{"compound": "monoclinic Cs3AlO3", "space_group": "P21/c", "system": "absolute temperature 300 K", "method": "DFT (r2SCAN)", "a-axis lattice thermal conductivity [W/m-K]": 0.58, "κL,b [W/m-K]": 0.41, "lattice thermal conductivity along the c axis [W/m-K]": 0.60}
{"compound": "AlCrMoO6", "space_group": "P42nm", "system": "at 600 K", "method": "r2SCAN+U", "lattice thermal conductivity [W/m-K]": 7.6, "lattice thermal conductivity without isotope scattering [W/m-K]": 7.7, "lattice thermal conductivity at a crystallite size of 100 nm [W/m-K]": 5.8, "phononic thermal diffusivity [mm²/s]": 2.0, "CV per unit volume [MJ/(m³ K)]": 3.76, "mode-heat-capacity-weighted average anharmonic linewidth as a percentage of frequency": 3.1}
{"compound": "orthorhombic DyAsSe", "space_group": "Pnma", "system": "absolute temperature 300 K", "method": "DFT (r2SCAN)", "remark": "metallic, and in good metals electrons carry most of the heat; the lattice part leaves out scattering by electrons, so may be too high", "lattice thermal conductivity [W/m-K]": 5.8, "lattice thermal conductivity without isotope scattering [W/m-K]": 6.0, "lattice thermal conductivity at a crystallite size of 100 nm [W/m-K]": 4.5, "phononic thermal diffusivity [mm²/s]": 3.3, "CV per unit volume [MJ/(m³ K)]": 1.79, "mode-heat-capacity-weighted average anharmonic linewidth as a percentage of frequency": 0.72}
{"compound": "cristobalite-type BAsO4", "space_group": "I-4", "system": "at 600 K", "method": "DFT (r2SCAN)", "a-axis lattice thermal conductivity [W/m-K]": 17, "κL,b [W/m-K]": 17, "lattice thermal conductivity along the c axis [W/m-K]": 14}
{"compound": "triclinic CuTa2O6", "space_group": "P-1", "system": "absolute temperature 300 K", "method": "DFT (r2SCAN)", "lattice thermal conductivity [W/m-K]": 9.9, "lattice thermal conductivity without isotope scattering [W/m-K]": 9.9, "lattice thermal conductivity at a crystallite size of 100 nm [W/m-K]": 6.3, "phononic thermal diffusivity [mm²/s]": 3.9, "CV per unit volume [MJ/(m³ K)]": 2.50, "mode-heat-capacity-weighted average anharmonic linewidth as a percentage of frequency": 1.6}
{"compound": "monoclinic Ba2SiSe4", "space_group": "P21/m", "system": "absolute temperature 600 K", "method": "r2SCAN+rVV10", "a-axis lattice thermal conductivity [W/m-K]": 0.45, "κL,b [W/m-K]": 0.49, "lattice thermal conductivity along the c axis [W/m-K]": 0.52}
{"compound": "CoIn2GeO6", "space_group": "R3", "system": "at 600 K", "method": "r2SCAN+U", "a-axis lattice thermal conductivity [W/m-K]": 4.6, "κL,b [W/m-K]": 4.6, "lattice thermal conductivity along the c axis [W/m-K]": 4.4}
{"compound": "cubic ordered Cd0.25Zn0.75Te", "space_group": "P-43m", "system": "absolute temperature 300 K", "method": "r2SCAN+rVV10", "lattice thermal conductivity [W/m-K]": 7.7, "lattice thermal conductivity without isotope scattering [W/m-K]": 7.9, "lattice thermal conductivity at a crystallite size of 100 nm [W/m-K]": 3.6, "phononic thermal diffusivity [mm²/s]": 5.7, "CV per unit volume [MJ/(m³ K)]": 1.35, "mode-heat-capacity-weighted average anharmonic linewidth as a percentage of frequency": 1.2}
{"compound": "orthorhombic Cu3NbSe2S2", "space_group": "Cmm2", "system": "absolute temperature 300 K", "method": "DFT (r2SCAN)", "a-axis lattice thermal conductivity [W/m-K]": 5.4, "κL,b [W/m-K]": 5.0, "lattice thermal conductivity along the c axis [W/m-K]": 5.3}
{"compound": "monoclinic TbCl2F", "space_group": "C2/c", "system": "absolute temperature 300 K", "method": "DFT (r2SCAN)", "lattice thermal conductivity [W/m-K]": 2.4, "lattice thermal conductivity without isotope scattering [W/m-K]": 2.4, "lattice thermal conductivity at a crystallite size of 100 nm [W/m-K]": 2.0, "phononic thermal diffusivity [mm²/s]": 1.3, "CV per unit volume [MJ/(m³ K)]": 1.84, "mode-heat-capacity-weighted average anharmonic linewidth as a percentage of frequency": 2.9}
{"compound": "orthorhombic ScTaP", "space_group": "Pnma", "system": "absolute temperature 300 K", "method": "DFT (r2SCAN)", "remark": "metallic, and in good metals electrons carry most of the heat; the lattice part leaves out scattering by electrons, so may be too high", "a-axis lattice thermal conductivity [W/m-K]": 14, "κL,b [W/m-K]": 20, "lattice thermal conductivity along the c axis [W/m-K]": 14}
{"compound": "tetragonal Sr2FeO3Br", "space_group": "P4/nmm", "system": "absolute temperature 600 K", "method": "r2SCAN+U+rVV10", "a-axis lattice thermal conductivity [W/m-K]": 2.7, "κL,b [W/m-K]": 2.7}